First-principles data

Calculations on an O atom (bonded to 2 In and 2 Ga at 1.86 to 2.61 Å) in amorphous InGaZnO4 (defect-free, quenched sample 5) with DFT-r2SCAN (remark: such values missed their lab check; a learned potential made the glass) yield a quadrupole coupling C_Q of ¹⁷O of 4.55 MHz and a field-gradient asymmetry η of 0.66.